Calculations on VWF6 [R-3, no. 148] with r2SCAN+U yield a ∂Eg/∂p of -47.6 meV/GPa, a calculated volume deformation potential of the band gap aV of 1.10 eV, a calculated rate of change of the minimum vertical gap with the natural logarithm of volume of 1.28 eV, a d(log moment)/d(log volume) of 0.00 and a bulk modulus of elasticity of 23.1 GPa.

With r2SCAN meta-GGA, we obtain for CsHIF7 [P-1, no. 2] a ∂Eg/∂p of -43.4 meV/GPa, a calculated volume deformation potential of the band gap aV of 0.58 eV, a calculated rate of change of the minimum vertical gap with the natural logarithm of volume of 0.50 eV and a bulk modulus of elasticity of 13.3 GPa.

With r2SCAN meta-GGA, we obtain for Sr3InN3 [P63/m] a ∂Eg/∂p of 22.8 meV/GPa, a calculated volume deformation potential of the band gap aV of -1.54 eV, a calculated rate of change of the minimum vertical gap with the natural logarithm of volume of -1.25 eV and a bulk modulus of elasticity of 67.8 GPa.

Calculations on ZnTeO4 [P2/c, no. 13] with r2SCAN meta-GGA yield a ∂Eg/∂p of 14.6 meV/GPa, a calculated volume deformation potential of the band gap aV of -2.03 eV, a calculated rate of change of the minimum vertical gap with the natural logarithm of volume of -2.81 eV and a bulk modulus of elasticity of 139 GPa.

With r2SCAN+rVV10, we obtain for C12H8Ag2FeN8 [C2/c, no. 15] a ∂Eg/∂p of 8.2 meV/GPa, a calculated volume deformation potential of the band gap aV of -0.23 eV, a calculated rate of change of the minimum vertical gap with the natural logarithm of volume of 0.27 eV and a bulk modulus of elasticity of 28.3 GPa.

With r2SCAN meta-GGA, we obtain for LaBiO4 [C2/c, no. 15] a ∂Eg/∂p of 19.6 meV/GPa, a calculated volume deformation potential of the band gap aV of -2.36 eV, a calculated rate of change of the minimum vertical gap with the natural logarithm of volume of -2.26 eV and a bulk modulus of elasticity of 120 GPa.

With r2SCAN+U, we obtain for Li2FeBr4 [Cmmm, no. 65] a ∂Eg/∂p of -14.1 meV/GPa, a calculated volume deformation potential of the band gap aV of 0.31 eV, a calculated rate of change of the minimum vertical gap with the natural logarithm of volume of 0.40 eV, a d(log moment)/d(log volume) of 0.01 and a bulk modulus of elasticity of 22.1 GPa.

Calculations on CdZnSi2P4 [I-4] with r2SCAN meta-GGA yield a ∂Eg/∂p of -18.2 meV/GPa, a calculated volume deformation potential of the band gap aV of 1.60 eV, a calculated rate of change of the minimum vertical gap with the natural logarithm of volume of 1.60 eV and a bulk modulus of elasticity of 87.7 GPa.

With r2SCAN+U, we obtain for CsFe(HPO4)F2 [C222_1, no. 20] a ∂Eg/∂p of 27.0 meV/GPa, a calculated volume deformation potential of the band gap aV of -1.33 eV, a calculated rate of change of the minimum vertical gap with the natural logarithm of volume of -1.36 eV, a d(log moment)/d(log volume) of 0.01 and a bulk modulus of elasticity of 49.3 GPa.

Calculations on PtScF6 [P-1, no. 2] with r2SCAN meta-GGA yield a ∂Eg/∂p of -10.9 meV/GPa, a calculated volume deformation potential of the band gap aV of 0.22 eV, a calculated rate of change of the minimum vertical gap with the natural logarithm of volume of 0.22 eV, a d(log moment)/d(log volume) of -0.02 and a bulk modulus of elasticity of 20.5 GPa.

With r2SCAN+U, we obtain for YMoO4 [C2/c, no. 15] a ∂Eg/∂p of -8.6 meV/GPa, a calculated volume deformation potential of the band gap aV of 1.38 eV, a calculated rate of change of the minimum vertical gap with the natural logarithm of volume of 1.42 eV, a d(log moment)/d(log volume) of 0.19 and a bulk modulus of elasticity of 161 GPa.

Calculations on Cu6GeMoS8 [P6_3mc, no. 186] with r2SCAN meta-GGA yield a ∂Eg/∂p of -12.9 meV/GPa, a calculated volume deformation potential of the band gap aV of 0.86 eV and a bulk modulus of elasticity of 66.6 GPa.

With r2SCAN meta-GGA, we obtain for CuZnP2O7 [P-1] a ∂Eg/∂p of -7.0 meV/GPa, a calculated volume deformation potential of the band gap aV of 0.80 eV, a calculated rate of change of the minimum vertical gap with the natural logarithm of volume of 0.66 eV, a d(log moment)/d(log volume) of 0.06 and a bulk modulus of elasticity of 115 GPa.

With r2SCAN+U, we obtain for BaCaCo2F8 [P-1, no. 2] a ∂Eg/∂p of 4.0 meV/GPa, a calculated volume deformation potential of the band gap aV of -0.23 eV, a calculated rate of change of the minimum vertical gap with the natural logarithm of volume of 0.05 eV, a d(log moment)/d(log volume) of 0.01 and a bulk modulus of elasticity of 58.1 GPa.

Calculations on tavorite-type lithium vanadium fluorophosphate with r2SCAN+U yield a ∂Eg/∂p of -7.1 meV/GPa, a calculated volume deformation potential of the band gap aV of 0.61 eV, a d(log moment)/d(log volume) of 0.07 and a bulk modulus of elasticity of 85.6 GPa.

Calculations on BaGeSe3 [C2/m, no. 12] with r2SCAN+rVV10 yield a ∂Eg/∂p of -150 meV/GPa, a calculated volume deformation potential of the band gap aV of 4.30 eV, a calculated rate of change of the minimum vertical gap with the natural logarithm of volume of 4.30 eV and a bulk modulus of elasticity of 28.7 GPa.

Calculations on CuCoTeO6 [Pc, no. 7] with r2SCAN+U yield a ∂Eg/∂p of 19.0 meV/GPa, a calculated volume deformation potential of the band gap aV of -3.76 eV, a calculated rate of change of the minimum vertical gap with the natural logarithm of volume of -3.48 eV, a d(log moment)/d(log volume) of 1.31 and a bulk modulus of elasticity of 197 GPa.

Calculations on SrPtGeO6 [P-31c, no. 163] with r2SCAN meta-GGA yield a ∂Eg/∂p of -6.1 meV/GPa, a calculated volume deformation potential of the band gap aV of 0.63 eV, a calculated rate of change of the minimum vertical gap with the natural logarithm of volume of 0.64 eV, a d(log moment)/d(log volume) of 0.19 and a bulk modulus of elasticity of 103 GPa.

Calculations on SrMg2WN4 [Pmn2_1, no. 31] with r2SCAN meta-GGA yield a ∂Eg/∂p of 29.5 meV/GPa, a calculated volume deformation potential of the band gap aV of -2.93 eV, a calculated rate of change of the minimum vertical gap with the natural logarithm of volume of -3.81 eV and a bulk modulus of elasticity of 99.4 GPa.

Calculations on CsHgAsSe3 [P2_1/c, no. 14] with r2SCAN+rVV10 yield a ∂Eg/∂p of -131 meV/GPa, a calculated volume deformation potential of the band gap aV of 2.10 eV, a calculated rate of change of the minimum vertical gap with the natural logarithm of volume of 0.14 eV and a bulk modulus of elasticity of 16.0 GPa.

Calculations on Ca3Lu4O9 [R3] with r2SCAN meta-GGA yield a ∂Eg/∂p of 25.0 meV/GPa, a calculated volume deformation potential of the band gap aV of -3.34 eV, a calculated rate of change of the minimum vertical gap with the natural logarithm of volume of -3.34 eV and a bulk modulus of elasticity of 134 GPa.

Calculations on rubidium tetraiodozincate (Rb2ZnI4) [P2_1/m, no. 11] with r2SCAN+rVV10 yield a ∂Eg/∂p of -83.6 meV/GPa, a calculated volume deformation potential of the band gap aV of 0.96 eV, a calculated rate of change of the minimum vertical gap with the natural logarithm of volume of 0.96 eV and a bulk modulus of elasticity of 11.5 GPa.

Calculations on CuPtTeO6 [C2/c, no. 15] with r2SCAN meta-GGA yield a ∂Eg/∂p of 6.8 meV/GPa, a calculated volume deformation potential of the band gap aV of -0.73 eV, a calculated rate of change of the minimum vertical gap with the natural logarithm of volume of -1.86 eV, a d(log moment)/d(log volume) of 0.03 and a bulk modulus of elasticity of 107 GPa.

With r2SCAN+rVV10, we obtain for C10H14N8NiO2 [C2/m] a ∂Eg/∂p of -141 meV/GPa, a calculated volume deformation potential of the band gap aV of 2.63 eV, a calculated rate of change of the minimum vertical gap with the natural logarithm of volume of 0.60 eV, a d(log moment)/d(log volume) of 0.00 and a bulk modulus of elasticity of 18.6 GPa.

With r2SCAN+rVV10, we obtain for YBiOS2 [P4/nmm, no. 129] a ∂Eg/∂p of -34.7 meV/GPa, a calculated volume deformation potential of the band gap aV of 2.38 eV, a calculated rate of change of the minimum vertical gap with the natural logarithm of volume of 2.42 eV and a bulk modulus of elasticity of 68.5 GPa.

Calculations on NaTiVS4 [Cm] with r2SCAN meta-GGA yield a ∂Eg/∂p of -37.3 meV/GPa, a calculated volume deformation potential of the band gap aV of 1.50 eV, a calculated rate of change of the minimum vertical gap with the natural logarithm of volume of 1.26 eV, a d(log moment)/d(log volume) of 0.11 and a bulk modulus of elasticity of 40.2 GPa.

Calculations on Sr2Ag2AsP [P-6m2] with r2SCAN meta-GGA yield a ∂Eg/∂p of 64.4 meV/GPa, a calculated volume deformation potential of the band gap aV of -3.56 eV, a calculated rate of change of the minimum vertical gap with the natural logarithm of volume of -3.56 eV and a bulk modulus of elasticity of 55.3 GPa.

With r2SCAN meta-GGA, we obtain for KGaSi [P-6m2, no. 187] a ∂Eg/∂p of -20.7 meV/GPa, a calculated volume deformation potential of the band gap aV of 0.67 eV, a calculated rate of change of the minimum vertical gap with the natural logarithm of volume of -0.02 eV and a bulk modulus of elasticity of 32.4 GPa.

With r2SCAN meta-GGA, we obtain for monoclinic double perovskite Sr2HoSbO6 (remark: 4f levels left out) a ∂Eg/∂p of 68.0 meV/GPa, a calculated volume deformation potential of the band gap aV of -10.1 eV, a calculated rate of change of the minimum vertical gap with the natural logarithm of volume of -10.2 eV and a bulk modulus of elasticity of 149 GPa.

Calculations on C32H32N2O2 [P-1, no. 2] with r2SCAN+rVV10 yield a ∂Eg/∂p of -137 meV/GPa, a calculated volume deformation potential of the band gap aV of 1.49 eV, a calculated rate of change of the minimum vertical gap with the natural logarithm of volume of 1.46 eV and a bulk modulus of elasticity of 10.8 GPa.

Calculations on BaMg2Se3 [Immm, no. 71] with r2SCAN+rVV10 yield a ∂Eg/∂p of -45.0 meV/GPa, a calculated volume deformation potential of the band gap aV of 2.26 eV, a calculated rate of change of the minimum vertical gap with the natural logarithm of volume of 2.17 eV and a bulk modulus of elasticity of 50.2 GPa.

With r2SCAN meta-GGA, we obtain for La3AsO3 [R-3] a ∂Eg/∂p of -9.3 meV/GPa, a calculated volume deformation potential of the band gap aV of 0.77 eV, a calculated rate of change of the minimum vertical gap with the natural logarithm of volume of 0.75 eV and a bulk modulus of elasticity of 82.6 GPa.